## AlLa2Y in I-4m2
DFT-PBEsol results
remark: without LO-TO splitting
maximum zone-center phonon frequency (no LO-TO splitting): 183 1/cm

## B5N3PAs in Imm2
PBE0 results
calculated min. direct gap: 2.057 eV

## trigonal ordered Sn<sub>0.5</sub>Ge<sub>0.25</sub>Si<sub>0.25</sub> in P3m1
PET-OMAD-S (machine-learned potential) results
single-crystal elastic constant C44: 17.61 GPa
isotropic Poisson ratio (VRH): 0.327
empirically predicted hardness H<sub>V</sub>: 3.025 GPa
longitudinal wave speed c<sub>L</sub> in a polycrystal: 3.907 km s⁻¹
aggregate shear-wave velocity V<sub>S</sub>: 1.983 km s⁻¹
θ<sub>D</sub>^el: 219.1 K

## Sr2AlO3H in I4mm, +1.5% biaxial strain in the (110) plane
DFT (r2SCAN) results
a: 3.775 angstrom
c-axis length: 13.03 angstrom
density ρ: 4.495 g/cm3
mean nearest-neighbour (NN) spacing: 2.146 angstrom
minimum distance from Sr to its nearest neighbors: 2.511 angstrom
maximum first-shell Sr–neighbour separation r<sub>max</sub>: 2.733 angstrom

## rhombohedral Cs<sub>3</sub>Cu<sub>3</sub>As<sub>2</sub> in R-3m
DFT (LDA) results
calculated bandgap: 1.21 eV

## TaNb2AsSb2 in Imm2
PET-OMAD-S (machine-learned potential) results
atomic volume: 19.6 Å3/atom

## tetragonal Y<sub>2</sub>NiMg in P4/mmm, on the lattice of Y2NiZn
DFT (r2SCAN) results
ρλ figure of merit for c-axis transport: 21.34 10⁻¹⁶ Ω m²

## tetragonal Rh<sub>5</sub>CuAl<sub>4</sub> in P4/mmm
PET-OMat-S (machine-learned potential) results
single-crystal elastic constant C44: 106.6 GPa
isotropic Poisson ratio (VRH): 0.282
longitudinal wave speed c<sub>L</sub> in a polycrystal: 6.100 km s⁻¹
aggregate shear-wave velocity V<sub>S</sub>: 3.362 km s⁻¹
θ<sub>D</sub>^el: 469.3 K

## cubic Na<sub>3</sub>VO<sub>4</sub> (sodium orthovanadate) in P-43m
vdW-DF results
isotropic Poisson ratio (VRH): 0.320
longitudinal wave speed c<sub>L</sub> in a polycrystal: 5.402 km s⁻¹
aggregate shear-wave velocity V<sub>S</sub>: 2.782 km s⁻¹
θ<sub>D</sub>^el: 370.5 K

## hexagonal Ti<sub>4</sub>GeC<sub>2</sub>P in P-6m2
PET-OMAD-S (machine-learned potential) results
B<sub>0</sub>: 167 GPa

## orthorhombic SrCdZn<sub>2</sub>In in Imm2
WC results
DOS within ~0.2 eV of E<sub>F</sub>: 0.471 states/eV per atom

## rhombohedral MoRu<sub>3</sub>Si<sub>4</sub> in R3
hybrid DFT (HSE06) results
single-crystal elastic constant C33: 471.4 GPa
single-crystal elastic constant C44: 66.73 GPa
isotropic Poisson ratio (VRH): 0.317
longitudinal wave speed c<sub>L</sub> in a polycrystal: 6.753 km s⁻¹
aggregate shear-wave velocity V<sub>S</sub>: 3.499 km s⁻¹
θ<sub>D</sub>^el: 494.3 K